Computed values

Formula & Functional & Remark & Ta–V pair migration energy (Ir sites) [eV] \\
\hline
migration of Ta atoms through the bulk iridium lattice & RPBE & the same calculation in r2SCAN missed its lab check & 2.65 \\